{"compound": "the aqueous cleavage of the Si-Si bond of SiH3-SiH3 (a cluster model of silicon) by water (helped by H3PO4)", "system": "3 further explicit waters, etchant at 1 mol/L, direct path with no adduct", "method": "r2SCAN-D4/SMD//B3LYP-D4", "remark": "this method missed its lab check", "G_rel of the reactant complex (RC) at 25 °C, with the infinitely separated reactants set to zero [kJ/mol]": 27.3, "G(TS1) − G(separated reactants) for Si–O formation, Si–Si cleavage and H transfer at 25 °C [kJ/mol]": 138.4, "free energy at 25 °C of the bond-cleaved intermediate with a new group on the centre, relative to the isolated reactants [kJ/mol]": 118.2, "ΔG(separated reactants → TS2) at 25 °C with 3 H transfers in TS2 [kJ/mol]": 128.8, "relative Gibbs energy of the post-reaction complex (25 °C, separated reactants as zero) [kJ/mol]": -42.6}
{"compound": "H3O⁺-assisted hydrolysis of SiF3–CH3 (a cluster mimicking low-k organosilica) at the Si–C bond in water", "system": "associative pathway, 3 additional explicit waters, etchant concentration 1 mol/L", "method": "r2SCAN-D4/SMD//B3LYP-D4", "remark": "this method missed its lab check; probably too high, as the hydronium must stay beside the bond", "G_rel of the reactant complex (RC) at 25 °C, with the infinitely separated reactants set to zero [kJ/mol]": 35.9, "G_rel of the Si–O bond-forming, H-transfer transition state TS1 (25 °C, zero at separated reactants) [kJ/mol]": 98.3, "G(first intermediate, adduct) − G(separated reactants) at 25 °C [kJ/mol]": 75.6, "Gibbs free energy of TS2 (Si–O bond formation with H transfer) relative to the separated reactants at 25 °C [kJ/mol]": 125.1, "G(INT2, adduct) − G(separated reactants) at 25 °C [kJ/mol]": 99.3, "relative Gibbs energy of intermediate 3 (adduct, 25 °C, separated reactants = 0) [kJ/mol]": 62.8}
{"compound": "reaction of HCl with SiF3–OSiH3 (model compound for SiO2) that cleaves the Si–O linkage in aqueous solution", "system": "associative reaction path, 1 M etchant as a preformed complex, 3 added explicit waters", "method": "r2SCAN-D4/SMD//B3LYP-D4", "remark": "this method missed its lab check", "G_rel of the reactant complex (RC) at 25 °C, with the infinitely separated reactants set to zero [kJ/mol]": 21.1, "activation free energy from the separated reactants to the first transition state (Si–O bond formation) at 25 °C [kJ/mol]": 40.2, "G(first intermediate, adduct) − G(separated reactants) at 25 °C [kJ/mol]": 33.2, "ΔG of TS2 vs. separated reactants (H transfer, 25 °C) [kJ/mol]": 57.8, "G(INT2, adduct) − G(separated reactants) at 25 °C [kJ/mol]": 34.9, "Gibbs free energy of the third transition state (Si–Cl bond formation with 2 H transfers) relative to the separated reactants at 25 °C [kJ/mol]": 67.4}
{"compound": "Ge–O bond cleavage in Ge(OH)3-OSiH3 (a cluster model of SiGe oxide) by HBr in aqueous solution", "system": "associative reaction path, 1 M etchant as a preformed complex, 3 added explicit waters", "method": "ωB97M-V/C-PCM//B3LYP-D4", "remark": "this method missed its lab check", "G_rel of the reactant complex (RC) at 25 °C, with the infinitely separated reactants set to zero [kJ/mol]": 19.5, "ΔG(INT) vs. separated reactants (adduct, 25 °C) [kJ/mol]": 39.0, "Gibbs free energy change ΔG on going from the separated reactants to the second TS (Ge–O scission) at 25 °C [kJ/mol]": 38.0, "relative Gibbs energy of the post-reaction complex (25 °C, separated reactants as zero) [kJ/mol]": 25.1}
{"compound": "aqueous cleavage of the B-N bond of B(OH)2-NHBH2 (a cluster model of boron nitride) by water (helped by H3PO4)", "system": "associative pathway, 3 additional explicit waters, etchant concentration 1 mol/L", "method": "ωB97M-V/SMD//B3LYP-D4", "remark": "this method missed its lab check", "G_rel of the reactant complex (RC) at 25 °C, with the infinitely separated reactants set to zero [kJ/mol]": 23.2, "activation free energy from the separated reactants to the first transition state (B–O bond formation) at 25 °C [kJ/mol]": 67.7, "G(first intermediate, adduct) − G(separated reactants) at 25 °C [kJ/mol]": 66.0, "ΔG(separated reactants → TS2) at 25 °C with 2 H transfers in TS2 [kJ/mol]": 85.2, "G(INT2, adduct) − G(separated reactants) at 25 °C [kJ/mol]": 59.0, "relative Gibbs energy of the post-reaction complex (25 °C, separated reactants as zero) [kJ/mol]": -10.9}
{"compound": "the aqueous cleavage of the Si-N bond of SiH(OH)2-NHSiH3 (a cluster model of silicon nitride) by water (helped by H3PO4)", "system": "3 further explicit waters, etchant at 1 mol/L, associative path", "method": "ωB97M-V/SMD//B3LYP-D4", "remark": "this method missed its lab check", "G_rel of the reactant complex (RC) at 25 °C, with the infinitely separated reactants set to zero [kJ/mol]": 17.9, "activation free energy from the separated reactants to the first transition state (Si–O bond formation) at 25 °C [kJ/mol]": 46.2, "G(first intermediate, adduct) − G(separated reactants) at 25 °C [kJ/mol]": 25.6, "G(INT2, adduct) − G(separated reactants) at 25 °C [kJ/mol]": 15.3, "relative Gibbs energy of TS3 (Si-N scission, 25 °C, separated reactants = 0) [kJ/mol]": 17.1, "relative Gibbs energy of the post-reaction complex (25 °C, separated reactants as zero) [kJ/mol]": -30.5}
{"compound": "reaction SiH(OSiH3)(SiH3)-SiH3 + OH⁻ (Si-Si cleavage, aqueous, Si native oxide cluster model)", "system": "associative pathway, 3 additional explicit waters, etchant concentration 1 mol/L", "method": "DLPNO-CCSD(T)/CBS//B3LYP-D4 plus ωB97M-V/SMD solvation", "remark": "this method missed its lab check", "G_rel of the reactant complex (RC) at 25 °C, with the infinitely separated reactants set to zero [kJ/mol]": 35.6, "G(first intermediate, adduct) − G(separated reactants) at 25 °C [kJ/mol]": 13.5, "relative Gibbs energy of TS2 (Si-Si cleavage, 25 °C, separated reactants = 0) [kJ/mol]": 22.0, "ΔG(separated reactants → Int2) at 25 °C, with the bond cleaved and a new substituent on the central atom [kJ/mol]": 7.7, "Gibbs free energy of TS3 (H transfer) relative to the separated reactants at 25 °C [kJ/mol]": 9.8, "relative Gibbs energy of the post-reaction complex (25 °C, separated reactants as zero) [kJ/mol]": -100.9}
{"compound": "the aqueous cleavage of the W-O bond of WO2(OH)-OWO2OH (a cluster model of WO3) by OH⁻", "system": "4 further explicit waters, etchant at 1 mol/L, hydrolysis", "method": "LC-ωPBE-D3(BJ)/SMD//B3LYP-D4", "remark": "this method missed its lab check; includes the metal's uptake of water; the metal may hold too few waters; forms with a further bridge, which can be much lower, were left out", "G_rel of the reactant complex (RC) at 25 °C, with the infinitely separated reactants set to zero [kJ/mol]": -127.6, "Gibbs energy of the activated complex for tungsten–oxygen bond rupture minus that of the isolated reactants at 25 °C [kJ/mol]": -75.8, "relative Gibbs energy of the post-reaction complex (25 °C, separated reactants as zero) [kJ/mol]": -86.2}
{"compound": "rupture of the silicon–carbon bond of the low-k organosilicate model compound SiF3-CH3 by the OH⁻ anion in an aqueous medium", "system": "associative pathway, 3 additional explicit waters, etchant concentration 1 mol/L", "method": "PBE0-D3(BJ)/SMD//B3LYP-D4", "remark": "this method missed its lab check", "G_rel of the reactant complex (RC) at 25 °C, with the infinitely separated reactants set to zero [kJ/mol]": 32.9, "G_rel of the Si–O bond-forming, H-transfer transition state TS1 (25 °C, zero at separated reactants) [kJ/mol]": 40.7, "ΔG(INT) vs. separated reactants (adduct, 25 °C) [kJ/mol]": -36.7, "Gibbs energy of the second transition state relative to the separated reactants (Si-O forms, Si-C breaks and H transfer, 25 °C) [kJ/mol]": 98.5, "relative Gibbs energy of the post-reaction complex (25 °C, separated reactants as zero) [kJ/mol]": -133.4}
{"compound": "neutral Ga–As bond hydrolysis in Ga(OH)2(H2O)–AsH2 (GaAs cluster model) in water", "system": "hydrolyzed in pure water, 6 more waters included explicitly", "method": "r2SCAN-D4/SMD//B3LYP-D4", "remark": "this method missed its lab check; includes the metal's uptake of water; the metal may hold too few waters", "G_rel of the reactant complex (RC) at 25 °C, with the infinitely separated reactants set to zero [kJ/mol]": -21.4, "Gibbs energy at 25 °C of the hydrogen-transfer transition state TS1 with respect to the infinitely separated reactants [kJ/mol]": 46.3, "free-energy change at 25 °C from the separated reactants to the intermediate with the bond unbroken and no new group besides water on the metal [kJ/mol]": 2.5, "relative Gibbs energy of the post-reaction complex (25 °C, separated reactants as zero) [kJ/mol]": -16.2}
{"compound": "Ge–H oxidation reaction between the germanium model cluster GeH(GeH3)(OH)-H and H2O2 in water", "system": "oxidation by a one-step mechanism, 1 mol dm⁻³ etchant, 3 explicit water molecules added", "method": "PBE0-D3(BJ)/SMD//B3LYP-D4", "remark": "this method missed its lab check", "G_rel of the reactant complex (RC) at 25 °C, with the infinitely separated reactants set to zero [kJ/mol]": 18.4, "relative Gibbs free energy of the TS (separated reactants = 0, 25 °C, forms Ge-O and H-O, breaks Ge-H and O-O, transfers 4 H) [kJ/mol]": 123.4, "relative Gibbs energy of the post-reaction complex (25 °C, separated reactants as zero) [kJ/mol]": -363.7}
{"compound": "Si-O bond-breaking step in wet etching of Sn silicate by aqueous HF (cluster model Si(OH)3-OSn(OH)3)", "system": "associative pathway, 3 additional explicit waters, etchant concentration 1 mol/L", "method": "PBE0-D3(BJ)/SMD//B3LYP-D4", "remark": "this method missed its lab check; includes the metal's uptake of water; the metal may hold too few waters; forms with a further bridge, which can be much lower, were left out", "G_rel of the reactant complex (RC) at 25 °C, with the infinitely separated reactants set to zero [kJ/mol]": -34.6, "activation free energy from the separated reactants to the first transition state (Si–F bond formation) at 25 °C [kJ/mol]": 30.0, "ΔG(INT) vs. separated reactants (adduct, 25 °C) [kJ/mol]": -22.2, "Gibbs free energy change ΔG on going from the separated reactants to the second TS (Si–O scission) at 25 °C [kJ/mol]": -5.2, "relative Gibbs energy of the post-reaction complex (25 °C, separated reactants as zero) [kJ/mol]": -26.6}
{"compound": "the aqueous cleavage of the Hf-O bond of Hf(OH)3-OHf(OH)3 (a cluster model of HfO2) by HF", "system": "3 further explicit waters, etchant at 1 mol/L, a path on which the metal first binds the new group", "method": "PBE0-D3(BJ)/SMD//B3LYP-D4", "remark": "this method missed its lab check; includes the metal's uptake of water; the metal may hold too few waters; forms with a further bridge, which can be much lower, were left out", "G_rel of the reactant complex (RC) at 25 °C, with the infinitely separated reactants set to zero [kJ/mol]": -66.4, "activation free energy from the separated reactants to the first transition state (Hf–F bond formation) at 25 °C [kJ/mol]": -45.0, "Gibbs energy with respect to the infinitely separated reactants of the intermediate with the bond intact and a new group other than water coordinated to the metal at 25 °C [kJ/mol]": -119.4, "Gibbs energy of the Hf–O cleavage/H-transfer transition state TS2 at 25 °C relative to the reactants at infinite separation [kJ/mol]": -69.8, "relative Gibbs energy of the post-reaction complex (25 °C, separated reactants as zero) [kJ/mol]": -86.8}
{"compound": "H3PO4-promoted aqueous-phase hydrolysis of the Si-O linkage in the Si(OSiH3)2Cl-OSiH3 cluster representing SiO2", "system": "associative pathway, 3 additional explicit waters, etchant concentration 1 mol/L", "method": "LC-ωPBE-D3(BJ)/SMD//B3LYP-D4", "remark": "this method missed its lab check", "G_rel of the reactant complex (RC) at 25 °C, with the infinitely separated reactants set to zero [kJ/mol]": 29.0, "activation free energy from the separated reactants to the first transition state (Si–O bond formation) at 25 °C [kJ/mol]": 51.9, "ΔG of TS2 vs. separated reactants (H transfer, 25 °C) [kJ/mol]": 76.4, "G(INT2, adduct) − G(separated reactants) at 25 °C [kJ/mol]": 61.0, "relative Gibbs energy of intermediate 3 (adduct, 25 °C, separated reactants = 0) [kJ/mol]": 54.0, "relative Gibbs energy of the post-reaction complex (25 °C, separated reactants as zero) [kJ/mol]": 38.9}
{"compound": "Si–N bond-breaking reaction of Si(NH2)3-N(SiH3)2 (a cluster representing silicon nitride) with HF and acetic acid in water", "system": "associative reaction path, 1 M etchant as a preformed complex, 3 added explicit waters", "method": "ωB97M-V/C-PCM//B3LYP-D4", "remark": "this method missed its lab check", "G_rel of the reactant complex (RC) at 25 °C, with the infinitely separated reactants set to zero [kJ/mol]": 10.5, "activation free energy from the separated reactants to the first transition state (Si–F bond formation) at 25 °C [kJ/mol]": 19.0, "G(first intermediate, adduct) − G(separated reactants) at 25 °C [kJ/mol]": -34.1, "G(INT2, adduct) − G(separated reactants) at 25 °C [kJ/mol]": -48.2, "free-energy change at 25 °C on going from the isolated reactants to the third transition state (formation of the Si-O bond) [kJ/mol]": -19.1, "relative Gibbs energy of intermediate 3 (adduct, 25 °C, separated reactants = 0) [kJ/mol]": -37.4}
{"compound": "aqueous-phase attack of the H2PO4⁻ ion that cleaves the Si–N bond of Si(OH)3-NHSiH3 (a cluster representing silicon nitride)", "system": "associative pathway, 3 additional explicit waters, etchant concentration 1 mol/L", "method": "r2SCAN-D4/SMD//B3LYP-D4", "remark": "this method missed its lab check", "G_rel of the reactant complex (RC) at 25 °C, with the infinitely separated reactants set to zero [kJ/mol]": -3.1, "G_rel of the Si–O bond-forming, H-transfer transition state TS1 (25 °C, zero at separated reactants) [kJ/mol]": 53.9, "ΔG(INT) vs. separated reactants (adduct, 25 °C) [kJ/mol]": -4.1, "Gibbs free energy change ΔG on going from the separated reactants to the second TS (Si–N scission) at 25 °C [kJ/mol]": 0.0, "relative Gibbs energy of the post-reaction complex (25 °C, separated reactants as zero) [kJ/mol]": -38.0}
{"compound": "oxidation of the Si–Si bond in the silicon cluster model SiH2(OH)–SiH(SiH3)2 by aqueous peracetic acid", "system": "3 additional explicit water molecules, 1 M etchant, stepwise oxidation", "method": "ωB97M-V/SMD//B3LYP-D4", "remark": "this method missed its lab check", "G_rel of the reactant complex (RC) at 25 °C, with the infinitely separated reactants set to zero [kJ/mol]": 23.2, "G(first intermediate, adduct) − G(separated reactants) at 25 °C [kJ/mol]": 68.5, "G(INT2, adduct) − G(separated reactants) at 25 °C [kJ/mol]": 30.8, "Gibbs energy of the third transition state relative to the separated reactants (Si-O forms, Si-Si breaks, O-O breaks and 2 H transfers, 25 °C) [kJ/mol]": 80.7, "relative Gibbs energy of the post-reaction complex (25 °C, separated reactants as zero) [kJ/mol]": -497.2}
{"compound": "the aqueous oxidation of the Si-Si bond of Si(SiH3)(OH)F-SiH3 (a cluster model of silicon) by H2O2", "system": "3 further explicit waters, etchant at 1 mol/L, multistep oxidation", "method": "LC-ωPBE-D3(BJ)/SMD//B3LYP-D4", "remark": "this method missed its lab check", "G_rel of the reactant complex (RC) at 25 °C, with the infinitely separated reactants set to zero [kJ/mol]": 22.1, "ΔG(INT) vs. separated reactants (adduct, 25 °C) [kJ/mol]": 57.7, "Gibbs free energy of TS2 (Si–O formation, Si–Si and O–O cleavage, H transfer) relative to the separated reactants at 25 °C [kJ/mol]": 112.8, "relative Gibbs energy of the post-reaction complex (25 °C, separated reactants as zero) [kJ/mol]": -520.8}
{"compound": "Ge-O bond breaking by F⁻(aq) in GeO2 modeled as a GeF3-OGe(OH)3 cluster", "system": "associative pathway, 3 additional explicit waters, etchant concentration 1 mol/L", "method": "ωB97M-V/SMD//B3LYP-D4", "remark": "this method missed its lab check", "G_rel of the reactant complex (RC) at 25 °C, with the infinitely separated reactants set to zero [kJ/mol]": 15.3, "G(first intermediate, adduct) − G(separated reactants) at 25 °C [kJ/mol]": -66.4, "ΔG_TS2 relative to the free reactants (Ge-O bond forming, T = 25 °C) [kJ/mol]": -59.2, "G(INT2, adduct) − G(separated reactants) at 25 °C [kJ/mol]": -89.6, "G_rel of the 3rd TS (3 H transfers, T = 25 °C, separated reactants as reference) [kJ/mol]": -55.2, "relative Gibbs energy of intermediate 3 (adduct, 25 °C, separated reactants = 0) [kJ/mol]": -73.8}
{"compound": "the aqueous cleavage of the Si-O bond of Si(OSi(OH)3)F2-OSi(OH)3 (a cluster model of SiO2) by H3PO4", "system": "3 further explicit waters, etchant at 1 mol/L, associative path", "method": "PBE0-D3(BJ)/SMD//B3LYP-D4", "remark": "this method missed its lab check", "G_rel of the reactant complex (RC) at 25 °C, with the infinitely separated reactants set to zero [kJ/mol]": 3.3, "ΔG(INT) vs. separated reactants (adduct, 25 °C) [kJ/mol]": 14.7, "free energy of the second transition state (Si–O bond breaking and 2 hydrogen transfers) with respect to the isolated reactants at 25 °C [kJ/mol]": 41.7, "relative Gibbs energy of the post-reaction complex (25 °C, separated reactants as zero) [kJ/mol]": 22.3}
{"compound": "the aqueous oxidation of the Si-H bond of Si(BH3⁻)(SiH3)(OH)-H (a cluster model of silicon with boron) by peracetic acid", "system": "3 further explicit waters, etchant at 1 mol/L, one-step oxidation", "method": "ωB97M-V/C-PCM//B3LYP-D4", "remark": "this method missed its lab check", "G_rel of the reactant complex (RC) at 25 °C, with the infinitely separated reactants set to zero [kJ/mol]": 24.0, "ΔG‡ relative to separated reactants (Si-O and H-O forming, Si-H and O-O breaking, 25 °C) [kJ/mol]": 106.5, "relative Gibbs energy of the post-reaction complex (25 °C, separated reactants as zero) [kJ/mol]": -427.8}
{"compound": "the aqueous cleavage of the Si-Cl bond of Si(SiH3)3-Cl (a cluster model of silicon after a halogen's etch) by water (helped by H3PO4)", "system": "3 further explicit waters, etchant at 1 mol/L, associative path", "method": "ωB97M-V/C-PCM//B3LYP-D4", "remark": "this method missed its lab check", "G_rel of the reactant complex (RC) at 25 °C, with the infinitely separated reactants set to zero [kJ/mol]": 41.0, "activation free energy from the separated reactants to the first transition state (Si–O bond formation) at 25 °C [kJ/mol]": 40.6, "ΔG(INT) vs. separated reactants (adduct, 25 °C) [kJ/mol]": 37.9, "Gibbs energy of the Si–Cl cleavage/H-transfer transition state TS2 at 25 °C relative to the reactants at infinite separation [kJ/mol]": 41.6, "relative Gibbs energy of the post-reaction complex (25 °C, separated reactants as zero) [kJ/mol]": 4.2}
{"compound": "the aqueous cleavage of the Si-O bond of Si(OSiH3)F2-OSiH3 (a cluster model of SiO2) by HF", "system": "1 further explicit water, etchant at 1 mol/L, associative path", "method": "ωB97M-V/SMD//B3LYP-D4", "remark": "this method missed its lab check", "G_rel of the reactant complex (RC) at 25 °C, with the infinitely separated reactants set to zero [kJ/mol]": 22.3, "G(first intermediate, adduct) − G(separated reactants) at 25 °C [kJ/mol]": 46.9, "ΔG of TS2 vs. separated reactants (H transfer, 25 °C) [kJ/mol]": 49.6, "G(INT2, adduct) − G(separated reactants) at 25 °C [kJ/mol]": 31.6, "relative Gibbs energy of TS3 (Si-O scission, 25 °C, separated reactants = 0) [kJ/mol]": 35.9, "relative Gibbs energy of the post-reaction complex (25 °C, separated reactants as zero) [kJ/mol]": 28.0}
{"compound": "rupture of the silicon–oxygen bond of the low-k organosilicate model compound Si(CH3)3-OH by the HF2⁻ anion in an aqueous medium", "system": "adduct-free direct pathway, 1 M etchant, 3 added explicit waters", "method": "PBE0-D3(BJ)/SMD//B3LYP-D4", "remark": "this method missed its lab check", "G_rel of the reactant complex (RC) at 25 °C, with the infinitely separated reactants set to zero [kJ/mol]": 19.5, "relative free energy of the TS (Si-F formation, Si-O cleavage and H transfer, separated reactants = 0, 25 °C) [kJ/mol]": 85.6, "relative Gibbs energy of the post-reaction complex (25 °C, separated reactants as zero) [kJ/mol]": 22.7}
{"compound": "the aqueous cleavage of the Ga-O bond of Ga(OH)2(H2O)-OZn(OH)(H2O)2 (a cluster model of an oxide of In, Ga, Zn or Sn, such as IGZO or ITO) by HF2⁻", "system": "3 further explicit waters, etchant at 1 mol/L, a path on which the metal first binds the new group", "method": "PBE0-D3(BJ)/SMD//B3LYP-D4", "remark": "this method missed its lab check; includes the metal's uptake of water; the metal may hold too few waters; forms with a further bridge, which can be much lower, were left out", "G_rel of the reactant complex (RC) at 25 °C, with the infinitely separated reactants set to zero [kJ/mol]": -18.7, "activation free energy from the separated reactants to the first transition state (Ga–F bond formation) at 25 °C [kJ/mol]": 3.2, "Gibbs energy with respect to the infinitely separated reactants of the intermediate with the bond intact and a new group other than water coordinated to the metal at 25 °C [kJ/mol]": -18.0, "Gibbs free energy change ΔG on going from the separated reactants to the second TS (Ga–O scission) at 25 °C [kJ/mol]": 5.8, "relative Gibbs energy of the post-reaction complex (25 °C, separated reactants as zero) [kJ/mol]": -13.1}
{"compound": "breaking of the silicon-silicon bond in Si(SiH3)(OH)2-SiH3 (a molecular model of silicon) by the HF2⁻ ion in water", "system": "associative pathway, 3 additional explicit waters, etchant concentration 1 mol/L", "method": "r2SCAN-D4/SMD//B3LYP-D4", "remark": "this method missed its lab check", "G_rel of the reactant complex (RC) at 25 °C, with the infinitely separated reactants set to zero [kJ/mol]": 4.8, "Gibbs activation energy ΔG‡ of TS1 measured from the separate reactants (2 H transfers with formation of the Si-F bond, 25 °C) [kJ/mol]": 36.9, "G(first intermediate, adduct) − G(separated reactants) at 25 °C [kJ/mol]": 26.9, "relative Gibbs energy of TS2 (Si-Si cleavage, 25 °C, separated reactants = 0) [kJ/mol]": 43.9, "ΔG(separated reactants → Int2) at 25 °C, with the bond cleaved and a new substituent on the central atom [kJ/mol]": 23.8, "relative Gibbs energy of the post-reaction complex (25 °C, separated reactants as zero) [kJ/mol]": -110.1}
{"compound": "oxidation of the Si-Si bond in the silicon cluster model Si(SiH3)2(OH)-SiH3 by Br2 in aqueous solution", "system": "oxidation by a one-step mechanism, 1 mol dm⁻³ etchant, 3 explicit water molecules added", "method": "LC-ωPBE-D3(BJ)/SMD//B3LYP-D4", "remark": "this method missed its lab check; a structure keeps a stray imaginary mode", "G_rel of the reactant complex (RC) at 25 °C, with the infinitely separated reactants set to zero [kJ/mol]": 20.3}
{"compound": "neutral Si–O bond hydrolysis in Si(OSiH3)F2–OSiH3 (SiO2 cluster model) in water", "system": "3 additional explicit water molecules, pure water, associative mechanism", "method": "LC-ωPBE-D3(BJ)/SMD//B3LYP-D4", "remark": "this method missed its lab check", "G_rel of the reactant complex (RC) at 25 °C, with the infinitely separated reactants set to zero [kJ/mol]": 26.6, "activation free energy from the separated reactants to the first transition state (Si–O bond formation) at 25 °C [kJ/mol]": 41.9, "G(first intermediate, adduct) − G(separated reactants) at 25 °C [kJ/mol]": 26.5, "G(INT2, adduct) − G(separated reactants) at 25 °C [kJ/mol]": 35.1, "Gibbs free energy of TS3 (H transfer) relative to the separated reactants at 25 °C [kJ/mol]": 38.3, "relative Gibbs energy of intermediate 3 (adduct, 25 °C, separated reactants = 0) [kJ/mol]": 38.8}
{"compound": "H2O2-mediated Al–O bond scission in the Al2O3 model cluster Al(OH)2(H2O)-OAl(OH)2(H2O) in water without cleavage of the etchant's O–O bond", "system": "1 M etchant, 3 more waters treated explicitly, bond from the metal to the incoming group forms first", "method": "r2SCAN-D4/SMD//B3LYP-D4", "remark": "this method missed its lab check; includes the metal's uptake of water; the metal may hold too few waters; forms with a further bridge, which can be much lower, were left out", "G_rel of the reactant complex (RC) at 25 °C, with the infinitely separated reactants set to zero [kJ/mol]": -19.0, "activation free energy from the separated reactants to the first transition state (Al–O bond formation) at 25 °C [kJ/mol]": -8.1, "ΔG(INT1) at 25 °C relative to separated reactants (scissile bond intact, incoming non-water ligand coordinated to the metal) [kJ/mol]": -16.4, "ΔG of TS2 vs. separated reactants (H transfer, 25 °C) [kJ/mol]": 0.8, "free energy of intermediate 2, with the bond unbroken and a new non-aqua ligand on the metal centre, relative to the isolated reactants at 25 °C [kJ/mol]": -5.8, "relative Gibbs energy of TS3 (Al-O scission, 25 °C, separated reactants = 0) [kJ/mol]": 29.6}
{"compound": "oxidative attack of peracetic acid on the Ge–Sn bond of GeH3–SnH3 (a cluster mimicking GeSn) in aqueous medium", "system": "oxidation by a one-step mechanism, 1 mol dm⁻³ etchant, 3 explicit water molecules added", "method": "ωB97M-V/C-PCM//B3LYP-D4", "remark": "this method missed its lab check", "G_rel of the reactant complex (RC) at 25 °C, with the infinitely separated reactants set to zero [kJ/mol]": 37.4, "relative Gibbs energy of the post-reaction complex (25 °C, separated reactants as zero) [kJ/mol]": -336.3}
{"compound": "splitting of the Ge-Ge bond by H3PO4 under aqueous conditions in the GeH2(GeH3)-GeH3 cluster representing germanium", "system": "adduct-free direct pathway, 1 M etchant, 3 added explicit waters", "method": "r2SCAN-D4/SMD//B3LYP-D4", "remark": "this method missed its lab check", "G_rel of the reactant complex (RC) at 25 °C, with the infinitely separated reactants set to zero [kJ/mol]": 30.0, "G(TS1) − G(separated reactants) for Ge–O formation, Ge–Ge cleavage and H transfer at 25 °C [kJ/mol]": 166.1, "free energy at 25 °C of the bond-cleaved intermediate with a new group on the centre, relative to the isolated reactants [kJ/mol]": 152.4, "relative Gibbs energy of the post-reaction complex (25 °C, separated reactants as zero) [kJ/mol]": 33.9}
{"compound": "the aqueous cleavage of the Si-O bond of Si(CH3)3-OSiH3 (a cluster model of a low-k organosilicate) by NH3", "system": "3 further explicit waters, etchant at 1 mol/L, associative path", "method": "ωB97M-V/C-PCM//B3LYP-D4", "remark": "this method missed its lab check", "G_rel of the reactant complex (RC) at 25 °C, with the infinitely separated reactants set to zero [kJ/mol]": 38.7, "ΔG(INT) vs. separated reactants (adduct, 25 °C) [kJ/mol]": 79.7, "Gibbs free energy change ΔG on going from the separated reactants to the second TS (Si–O scission) at 25 °C [kJ/mol]": 124.2, "relative Gibbs energy of the post-reaction complex (25 °C, separated reactants as zero) [kJ/mol]": 92.4}